Calculated properties

Calculations on the reaction Al-O + HCl → Al-Cl + H-O of one molecule with one Al-O bond in amorphous Al2SiO5 (at one 1.81 Å bond picked as typical, with the attacked Al bonded to 4 O, and the leaving O to 1 Si and 2 Al at angles of 112° and 122° to the bond) with r²SCAN+rVV10 (remark: barely checked against measurements; a learned potential made the glass; other bonds change too; probably about 0.2 eV too low, to judge by coupled cluster on molecules; the search is unsure in glasses with a metal; includes the molecule's move from another atom, where it may react more easily) yield an activation energy relative to the molecule's lowest-energy state next to the bond of 2.11 eV.
Calculations on the reaction ZrI* + F* + SiI4(g) → ZrI2* + SiFI3(g) at the added Zr atom (originally bonded to 6 F) on β-ZrF4(100) with one added ZrF4 unit (1.54 nm² cell) with RPBE//r²SCAN+rVV10 (remark: not checked against measurements) yield a reaction energy of the ligand's uptake of 0.05 eV.
Calculations on F on O's site next to Y on Al's site in alpha-Al2O3 [R-3c] (charge +1, atom: F with 3 Al at 1.93 to 2.20 Å and 1 Y at 2.39 Å, part of the defect) with PBEsol ΔSCF on r²SCAN geometries (remark: such values missed their lab check, which had only other elements) yield a ΔEB(F 1s) relative to F_O (q = +1) of -0.24 eV.
Calculations on gaseous Hf(NMe2)3(OH) (name: tris(dimethylamido)(hydroxo)hafnium) with G0W0@ωB97X-D3(BJ)//ωB97X-D3(BJ) (remark: not checked against measurements) yield a binding energy of occupied level 13, counted from the highest, with levels of like energy grouped of 26.8 eV and a binding energy of occupied level 14, counted from the highest, with levels of like energy grouped of 29.4 eV.